## BiAu3I6 in P312
a fit to the RPA's screening (on r2SCAN's bands) results
inverse range of the screening: 1.16 Å⁻¹

## Ag1 As2 Cs2 K3 in R-3m, No. 166
a fit to the RPA's screening (on r2SCAN's bands) results
inverse range of the screening: 1.11 Å⁻¹

## Cl1 O1 Tl1 in Pmmn, No. 59
a fit to the RPA's screening (on r2SCAN's bands) results
inverse range of the screening: 1.25 Å⁻¹

## orthorhombic Ca2Si in Pnma
a fit to the RPA's screening (on r2SCAN's bands) results
inverse range of the screening: 1.16 Å⁻¹

## Ca1 H6 Li2 Sr1 in Fm-3m, No. 225
a fit to the RPA's screening (on r2SCAN's bands) results
inverse range of the screening: 1.25 Å⁻¹

## NaInS2 in R-3m
a fit to the RPA's screening (on r2SCAN's bands) results
inverse range of the screening: 1.25 Å⁻¹

## CuAu-ordered GaAlAs2 in P-4m2
a fit to the RPA's screening (on r2SCAN's bands) results
inverse range of the screening: 1.19 Å⁻¹

## In2 P4 Sr3 in Pnnm, No. 58
a fit to the RPA's screening (on r2SCAN's bands) results
inverse range of the screening: 1.19 Å⁻¹

## P2 Se6 Sn1 in P-31c, No. 163
a fit to the RPA's screening (on r2SCAN's bands) results
inverse range of the screening: 1.20 Å⁻¹

## PtSi2As2 in P21
a fit to the RPA's screening (on r2SCAN's bands) results
inverse range of the screening: 1.31 Å⁻¹

## I6 La1 Th1 in I4/m, No. 87
a fit to the RPA's screening (on r2SCAN's bands) results
inverse range of the screening: 1.15 Å⁻¹

## CsCl-type CsAu
a fit to the RPA's screening (on r2SCAN's bands) results
inverse range of the screening: 1.15 Å⁻¹

## Ba4MgHgP4 in Cm
a fit to the RPA's screening (on r2SCAN's bands) results
inverse range of the screening: 1.18 Å⁻¹

## Rb2K2BeAs2 in R-3m
a fit to the RPA's screening (on r2SCAN's bands) results
inverse range of the screening: 1.06 Å⁻¹

## RbCdP in P-6m2
a fit to the RPA's screening (on r2SCAN's bands) results
inverse range of the screening: 1.14 Å⁻¹

## Hg3 I2 Te2 in I2₁3, No. 199
a fit to the RPA's screening (on r2SCAN's bands) results
inverse range of the screening: 1.14 Å⁻¹

## monoclinic TlGaS2 in C2/c
a fit to the RPA's screening (on r2SCAN's bands) results
inverse range of the screening: 1.21 Å⁻¹

## Cs2 S2 Sn1 Te1 in C2/m, No. 12
a fit to the RPA's screening (on r2SCAN's bands) results
inverse range of the screening: 1.13 Å⁻¹

## Ge1 S4 Tl4 in Cc, No. 9
a fit to the RPA's screening (on r2SCAN's bands) results
inverse range of the screening: 1.18 Å⁻¹

## Hg1 Xe1 in Pm-3m, No. 221
a fit to the RPA's screening (on r2SCAN's bands) results
inverse range of the screening: 1.12 Å⁻¹

## Al1 Na1 S2 in R-3m, No. 166
a fit to the RPA's screening (on r2SCAN's bands) results
inverse range of the screening: 1.27 Å⁻¹

## ordered BeTe₀.₂₅Se₀.₇₅ in I-42m, No. 121
a fit to the RPA's screening (on r2SCAN's bands) results
inverse range of the screening: 1.27 Å⁻¹

## Al1 C2 Cs1 N4 in I4/mcm, No. 140
a fit to the RPA's screening (on r2SCAN's bands) results
inverse range of the screening: 1.27 Å⁻¹

## Br6 Ca1 Cd1 Rb2 in Fm-3m, No. 225
a fit to the RPA's screening (on r2SCAN's bands) results
inverse range of the screening: 1.18 Å⁻¹

## As₄OS₃·H₂O in P1, No. 1
a fit to the RPA's screening (on r2SCAN's bands) results
inverse range of the screening: 1.20 Å⁻¹

## Ag3 Na1 S2 in Fd-3m, No. 227
a fit to the RPA's screening (on r2SCAN's bands) results
inverse range of the screening: 1.30 Å⁻¹

## PbCdCl4 in I41/amd
a fit to the RPA's screening (on r2SCAN's bands) results
inverse range of the screening: 1.26 Å⁻¹

## Cu2 Mg2 S1 Se2 in R3m, No. 160
a fit to the RPA's screening (on r2SCAN's bands) results
inverse range of the screening: 1.30 Å⁻¹

## Cd1 K1 P1 in P-6m2, No. 187
a fit to the RPA's screening (on r2SCAN's bands) results
inverse range of the screening: 1.14 Å⁻¹

## Ca1 Cl3 Tl1 in Pnma, No. 62
a fit to the RPA's screening (on r2SCAN's bands) results
inverse range of the screening: 1.23 Å⁻¹

## KMgAlP2 in I-4m2
a fit to the RPA's screening (on r2SCAN's bands) results
inverse range of the screening: 1.17 Å⁻¹

## Al2 Mg1 O6 Ti1 in R3, No. 146
a fit to the RPA's screening (on r2SCAN's bands) results
inverse range of the screening: 1.47 Å⁻¹